First-principles data

ωB97M-V//ωB97X-D3(BJ) gives the gas-phase dissociative ionization e⁻ + Zr(OH) → Zr + OH⁺ + 2 e⁻ (remark: not checked against measurements; an atom's spin-orbit lowering may be too small) a 0 K thermochemical threshold energy of 18.16 eV.

scalar-relativistic MP2 predicts that the Ag–Re pair (neutral atoms, isolated) (lowest electronic state found, relative to the separate atoms) (remark: not checked against measurements; lacks spin-orbit coupling, which matters here) has a pair interaction energy at an interatomic distance of 1.1 Å of 161.2 eV, a pair interaction energy at an interatomic distance of 1.2 Å of 102.6 eV, a pair interaction energy at an interatomic distance of 1.3 Å of 66.02 eV, a pair interaction energy at an interatomic distance of 1.4 Å of 43.08 eV, a pair interaction energy at an interatomic distance of 1.5 Å of 28.33 eV and a pair interaction energy at an interatomic distance of 1.6 Å of 18.66 eV.

rev-vdW-DF2 gives cyclo[C(CCH2)CHCHCHCH] adsorbed on Ni-terminated δ-Ni2Si(100) (axes b < a < c) (remark: this method missed its lab check on binding energies) a harmonic Gibbs free energy of adsorption at 10 Pa and 200 °C of -1.52 eV, a harmonic Gibbs free energy of adsorption at 10 Pa and 300 °C of -1.22 eV and a harmonic Gibbs free energy of adsorption at 10 Pa and 400 °C of -0.92 eV.

r2SCAN+rVV10 gives the band of the Si-H stretch of SiH bonded to three Si (2 modes per cell) at the reacting site before the step Si-H* + HfI4 → Si-HfI3* + HI on Si(100)-(2×1) with the dangling bond of each dimer atom saturated by H (1.2 nm² cell) (remark: not checked against measurements; this method's intensities are noisy on Si and Ge, and weak ones by twofold or more) an I_IR per cell (E ⊥ surface) of 37 km/mol.

optB88-vdW//rev-vdW-DF2 gives the reaction Ti(CH3)2(Cp)* → Ti(CH3)(Cp)* + CH3* on Si-terminated C49-TiSi2(021) (axes a < c < b) (remark: the same calculation in rev-vdW-DF2 missed its lab check) a forward barrier E_a,fwd, referenced to the adsorbed reactant of 0.61 eV.

rev-vdW-DF2 predicts that N2/W(110), clean surface (coverage 0.88 per nm², intact) (remark: the same calculation in r2SCAN+rVV10 missed its lab check) has an adsorption energy, defined as E(adsorbate/surface) − E(surface) − E(free adsorbate) of -1.70 eV.

rev-vdW-DF2 gives Ru(tmm)(CO)3 adsorbed on Al-terminated RuAl(100) precovered with 14.9 Al per nm² (1.61 nm² cell, tmm: trimethylenemethane) (remark: this method missed its lab check on clean surfaces; the surface itself rearranges; an adsorbed state may be short-lived; the layer is metastable) an energy of adsorption (negative = exothermic) of -1.67 eV.

ωB97M-V without VV10//ωB97X-D3(BJ) predicts that gaseous SH(OMe) (name: hydrido(methoxo)sulfur) has a μ_tot of 1.67 D.

harmonic transition-state theory on RPBE//rev-vdW-DF2 gives splitting of Si(CH3)(OH)* into co-products SiCH3* and OH* on the (110) face of molybdenum a log10 of the rate constant of the forward reaction in s⁻¹ at 200 °C of 11.1, a log10 of the rate constant of the forward reaction in s⁻¹ at 300 °C of 11.5, a log10 of the rate constant of the forward reaction in s⁻¹ at 400 °C of 11.7 and a log10 of the site-normalized backward rate constant in s⁻¹ at unit coverages, 300 °C of 4.6.

r2SCAN+rVV10 gives Sr-site-substituted SrTiO3 in the perovskite structure (4 Ba per 8 f.u.) (one quasi-random cell, stress-free, space group Cc, pseudocubic axes a ≤ b ≤ c) (remark: this method missed its lab check; the cell is polar, so this may be a frozen ferroelectric's response; omits the quantum motion that keeps real SrTiO3 non-polar) a frequency of the soft mode polarized along a of 137 cm⁻¹, an ω_soft (E ∥ b) of 137 cm⁻¹, an ω_soft (E ∥ c) of 145 cm⁻¹, a fractional soft-mode contribution to ε_ion along a of 0.37, a soft-mode fraction of the ionic dielectric constant along b of 0.37 and a fraction of the c-axis ionic permittivity due to the soft mode of 0.37.

rev-vdW-DF2 gives an ordered monolayer of the aminosilane C10H17NSi (O-H* + R-SiMe2(NMe2) → O-SiMe2R* + HNMe2, R = phenyl) on (0001)-oriented α-Al2O3 with a hydroxylated surface (15.3 bridging OH sites/nm²) (2.04 molecules per nm², 2 per cell) (remark: not checked against measurements) an average reaction energy per adsorbate (uncoated surface and gas as reference, negative = favourable) of -0.69 eV and an area-normalized reaction energy with respect to the uncoated substrate and the vapor (negative values favorable) of -1.4 eV/nm².

r2SCAN+rVV10//rev-vdW-DF2 gives the MoSi2(10-11) surface reaction SiBr2Cl2* → SiBr2Cl* + Cl* (hexagonal crystal structure, Si-terminated slab) (remark: not checked against measurements; the surface itself rearranges) a reaction energy at infinite separation of the adsorbed species of -1.03 eV.

r2SCAN+rVV10 gives a regular Al-O bond near the interface of Al2O3 on Ga-terminated GaAs(001) (1.2 Å into the amorphous Al2O3 from interface 1, the upper cation-terminated (001) face of GaAs against Al2O3, total charge 0, reaction: Al-O + H2O → Al-OH + H-O) (remark: one path at one site in one model; not checked against measurements) an energy of the initial state with respect to the neutral site plus free H2O of -0.87 eV, an E_TS relative to neutral site + H2O(g) of 0.15 eV and an energy of the reaction-path end point relative to the neutral site and H2O at infinite separation of 0.06 eV.

r2SCAN predicts that a Zn atom (bonded to 4 O; 2.80 Å from the defect) at an O vacancy holding one H (charge +1; as H on metal; the missing O was bonded to 1 In and 3 Zn; nearest metals Zn at 1.9 Å, Zn at 2.0 Å, In at 2.0 Å, Zn at 2.8 Å and Zn at 3.3 Å) in amorphous InGaZnO4 (a-InGaZnO4) (remark: not checked against measurements; a learned potential made the glass; includes a lasting rearrangement of the glass; without the cell's charged background, about 0.2 eV higher per unit of positive charge; with the core hole its sign may differ) has a Zn 1s binding energy shift in the initial-state approximation, relative to the Zn mean in the pristine film of 0.13 eV and an initial-state Zn 1s core-level binding energy shift relative to the same atom in the defect-free structure of 0.02 eV.

PBEsol gives a single Mn adatom on Cu(100) (remark: the same calculation in r2SCAN+rVV10 missed its lab check on barriers) a hopping barrier along the easiest diffusion direction of 0.501 eV and an adatom–surface atom exchange barrier, E_ex of 0.916 eV.

PBEsol gives the step along [001] on the (110) surface of NiAl (Pm-3m) (unreconstructed, one layer high, from the vicinal (210) surface with terraces 6.1 Å wide, second lowest-energy edge termination in PBEsol at midway chemical potentials, whose least coordinated atom is Ni with 8 neighbours, with 0.5 fewer Al atoms per period than the crystal and its terraces would have) (remark: such dipoles came out smaller than the few measured ones) a step dipole moment per repeat unit (positive when it reduces the work function) of 0.091 D.

transition-state theory on rev-vdW-DF2//r2SCAN+rVV10 (no better than guessing on published processes) predicts that the initial uptake of tetrakis(dimethylamido)hafnium after the inhibitor butanal (100 Pa; a full layer wherever it stays) on bare W(110) surface relative to amorphous TiO2 with 4.1 OH nm⁻² (precursor at 10 Pa) (remark: this method missed its lab check on sticking probabilities; first steps on ideal surfaces, not a film's selectivity; one patch of a glass that a learned potential made; this approach missed its lab check on selectivity; uptake on TiO2 is rough; uptake on W(110) may be too high) has a log10 uptake rate on W(110) minus log10 uptake rate on TiO2 at 150 °C of -19.7, a log10 uptake rate on W(110) minus log10 uptake rate on TiO2 at 250 °C of -18.0 and a log10 uptake rate on W(110) minus log10 uptake rate on TiO2 at 350 °C of -16.8.

r2SCAN with a full core hole predicts that an O atom (neighbours Ga at 1.81 Å (which has 4 O), Zn at 1.93 Å (4 O), In at 2.09 Å (5 O)) in amorphous In-Ga-Zn-O (In:Ga:Zn = 1:3:2) (defect-free, quenched sample 4, 1 eV broadening, energy scale calibrated to ZnO's measured peak) (remark: not checked against measurements; a learned potential made the glass) has an O K-edge XAS peak cross-section (1st of 4 peaks) of 1.04 Mb, an O K-edge XANES peak height (absolute cross section, 2nd of 4 peaks) of 0.60 Mb, an O K-edge XAS peak height (absolute cross section, 3rd of 4 peaks) of 0.50 Mb and a cross section at the 4th of 4 maxima in the O K-edge XANES of 0.45 Mb.

PBEsol on HSE06 geometries predicts that P replacing O in quartz (silicon(IV) oxide) (P3_221) (charge +1, spin 1, about C1 symmetry, nucleus: P with 2 Si at 2.21 to 2.23 Å, part of the defect and with the most spin) (remark: the ground state is unsure; the isotropic part lacks core polarization; in a test radical the isotropic part was over 25% off the all-electron value) has an A_iso(³¹P) of 417 MHz and a b(³¹P) (A∥ = a + 2b) of -137 MHz.

ωB97M-V//ωB97X-D3(BJ) predicts that SFBr⁺ formation from gaseous SF2Br⁺ by neutral loss of F (remark: not checked against measurements) has a dissociation energy at 0 K of 3.58 eV.

harmonic transition-state theory on r2SCAN+rVV10//rev-vdW-DF2 gives the formation of surface-bound Al(Me-amd) and N(CH3)2 species from adsorbed Al(N(CH3)2)(Me-amd) on the Al/Sc-terminated Al3Sc(111) facet (Me-amd: N,N'-dimethylacetamidinate) (remark: the same calculation in rev-vdW-DF2 missed its lab check on barriers) a log10 of the rate constant of the forward reaction in s⁻¹ at 200 °C of 0.2, a log10 of the rate constant of the forward reaction in s⁻¹ at 300 °C of 2.4, a log10 of the rate constant of the forward reaction in s⁻¹ at 400 °C of 3.9 and a log10 of the site-normalized backward rate constant in s⁻¹ at unit coverages, 300 °C of 8.3.

r2SCAN predicts that a Ga atom (bonded to 6 O; 3.77 Å from the defect) at interstitial H (charge -1; as H on metal; nearest metals Ga at 1.6 Å, Ga at 2.1 Å, Ga at 2.8 Å, Ga at 2.8 Å and Ga at 3.5 Å) in amorphous Ga2O3 (a-Ga2O3) (remark: such values missed their lab check; a learned potential made the glass; usually not the lowest form at this charge; the sign means little, as η is near 1) has a C_Q(⁷¹Ga) of -18.1 MHz and an EFG asymmetry parameter η of 0.97.

a collision-limit estimate on r2SCAN-D4//PBE0-D3(BJ) with Lindemann falloff predicts that the gas-phase reaction WO2I2 → WO2I + I (remark: not checked against measurements) has a lg(k_upper / s⁻¹) at 300 °C, 100 Pa of N2 of -13.2.

harmonic transition-state theory on optB88-vdW//rev-vdW-DF2 predicts that SiH3I(ads) → SiH2I(ads) + H(ads) on Si-terminated tetragonal WSi2(112) (remark: the same calculation in rev-vdW-DF2 missed its lab check on barriers; DFT didn't follow the whole path) has a log10 of the rate constant of the forward reaction in s⁻¹ at 200 °C of 9.3, a log10 of the rate constant of the forward reaction in s⁻¹ at 300 °C of 9.8, a log10 of the rate constant of the forward reaction in s⁻¹ at 400 °C of 10.1, a log10 of the site-normalized backward rate constant in s⁻¹ at unit coverages, 300 °C of 0.2 and a log10 of the probability of reaction per surface impingement from the gas at 300 °C of -1.4.